First-principles data

According to r2SCAN meta-GGA, a (001) slab of Mg₂La₈In (space group C2/m, monoclinic) (7.6 Å film) has a vacuum work function of 2.94 eV.
At the HSE06 hybrid DFT level, a (110) slab of La₅YAg₄ (space group P4/mmm, tetragonal) (10.6 Å film) shows a vacuum work function of 2.80 eV.
According to optB86b-vdW, a (100) slab of WPt₃ (space group Pmmn, orthorhombic) (9.1 Å film) has a vacuum work function of 5.54 eV.
At the DFT (PBEsol) level, a (100) slab of Ru₆Pt (space group C2/m, monoclinic) (13.3 Å film) shows a vacuum work function of 4.78 eV.
According to HSE06 hybrid DFT, a (112̄0) slab of CaPtP (space group P6₃/mmc, hexagonal) (6.0 Å film) has a vacuum work function of 3.86 eV.
According to MVS, a (110) slab of Rh₈Pd (space group I4/mmm, tetragonal) (11.4 Å film) has a vacuum work function of 5.00 eV.
At the DFT (PBEsol) level, bromine incorporated on the selenium sublattice (next to 2 Mo and 1 W) in a sheet of ordered W₀.₅Mo₀.₅SSe (1 in 12) (remark: doubtful) shows a vacuum work function of 4.41 eV.
According to HISS, a (010) slab of Zr₃N₂ (space group Immm, orthorhombic) (9.0 Å film) has a vacuum work function of 3.07 eV.
According to r2SCAN meta-GGA, a (110) slab of Fe₅PtPdNi₃ (space group P4mm, tetragonal) (7.3 Å film) has a vacuum work function of 4.66 eV.
At the r2SCAN meta-GGA level, a (110) slab of V₄W₃Mn (space group P4/mmm, tetragonal) (4.2 Å film) shows a vacuum work function of 4.72 eV.
At the r2SCAN meta-GGA level, a (101) slab of Fe₂Co₂Pd (about 11 Å thick (on the ordered crystal's own axes), with Mn for the outermost Co) shows a vacuum work function of 3.90 eV.
At the N12 level, a (110) slab of BaSr₂Zn (about 8 Å thick (on the ordered crystal's own axes), with K for the outermost Ba) shows a vacuum work function of 2.31 eV.